{"compound": "film of Te2SO7 (010) (Pmn21) on BaTiO3 (100) (P4mm)", "method": "r²SCAN+rVV10", "separation work [J/m^2]": 0.227, "closest atomic contact across the interface [Å]": 2.23, "interface dipole potential [eV]": -0.941}
{"compound": "rhombohedral Ga3Hf2Ni", "space_group": "R-3m", "method": "r2SCAN", "formation enthalpy [eV/atom]": -0.53}
{"compound": "I4/mmm Mn2Au(001) on Fm-3m NaCl(110)", "method": "r²SCAN+rVV10", "remark": "this method failed a lab check: work of separation", "separation work [J/m^2]": 0.595}
{"compound": "Ta2O5 (100) (C2/c)/Rb2S (111) (Fm-3m)", "method": "r²SCAN+rVV10 with HSE06 band edges", "barrier height for holes going from the film to the substrate [eV]": -3.98, "barrier height for electrons going from the substrate to the film [eV]": -2.25}
{"compound": "film of AlGaN2 (110) (Pmc21) [wurtzite (10-10)] on Ba3P4 (010) (Fdd2)", "method": "r²SCAN+rVV10", "separation work [J/m^2]": 1.13, "closest atomic contact across the interface [Å]": 2.53, "interface dipole potential [eV]": 2.05}
{"compound": "BeO (10-10) (P63mc)/Ba2TiSi2O8 (100) (P4bm)", "method": "r²SCAN+rVV10 with HSE06 band edges", "barrier height for holes going from the film to the substrate [eV]": 0.596, "barrier height for electrons going from the substrate to the film [eV]": 4.33}
{"compound": "R-3m RbLaS2(10-14) on Fd-3m Ge(100)", "method": "r²SCAN+rVV10 with HSE06 band edges", "barrier height for holes going from the film to the substrate [eV]": -2.56, "barrier height for electrons going from the substrate to the film [eV]": 0.202}
{"compound": "film of AlB2 (10-12) (P6/mmm) on TaTe4 (100) (P4/mcc)", "method": "r²SCAN+rVV10", "separation work [J/m^2]": 0.946, "closest atomic contact across the interface [Å]": 2.57, "work function of the film minus that of the substrate [eV]": -1.07}
{"compound": "Sn (100) (I41/amd) on top of BiCuS2 (001) (Pnma)", "method": "r²SCAN+rVV10 with HSE06 band edges", "remark": "this method failed a lab check: a barrier's change between two metals on one substrate", "n-type Schottky barrier [eV]": -0.167, "p-type Schottky barrier [eV]": 1.37}
{"compound": "rhombohedral Y2Te3 (yttrium(III) telluride)", "space_group": "R-3m", "method": "r²SCAN+D4", "theoretical electronic band gap [eV]": 1.31}
{"compound": "P4/mmm NbIr(101) on F-43m AlSb(110)", "method": "r²SCAN+rVV10", "remark": "this method failed a lab check: work of separation", "separation work [J/m^2]": 2.20}
{"compound": "rock salt yttrium monoxide", "method": "r2SCAN", "first-step magnesium uptake by weight of starting material [%]": 7.7}
{"compound": "interface between Al (111) and rock salt-type MgO (110)", "method": "r²SCAN+rVV10", "remark": "this method failed a lab check: a work of adhesion's change between two substrates", "ideal work of separation (W_sep) [J/m^2]": 2.00, "work of adhesion (capped at twice the metal surface energy) [J/m^2]": 2.00, "contact angle [degrees]": 19.4}
{"compound": "Im-3m W(100) on C2/c SrGeO3(10-1)", "method": "r²SCAN+rVV10 with HSE06 band edges", "remark": "this method failed a lab check: a barrier's change between two metals on one substrate", "n-type Schottky barrier [eV]": 0.701, "p-type Schottky barrier [eV]": 4.57}
{"compound": "ZnxCd1−xSe (x = 0.0625)/Hg0.25Cd0.25Mg0.5Se heterostructure (substrate: Zn0.125Cd0.875Se(001))", "method": "HSE06 with spin–orbit coupling", "barrier height for electrons going from the first layer to the second layer [eV]": 0.175, "barrier height for holes going from the first layer to the second layer [eV]": 0.206, "theoretical bandgap of the first layer [eV]": 1.41, "theoretical bandgap of the second layer [eV]": 1.79}
{"compound": "P-3m1 Ge2Sb2Te5(0001) on R3c BaB2O4(11-20)", "method": "r²SCAN+rVV10 with HSE06 band edges", "barrier height for holes going from the film to the substrate [eV]": 2.64, "barrier height for electrons going from the substrate to the film [eV]": -3.75}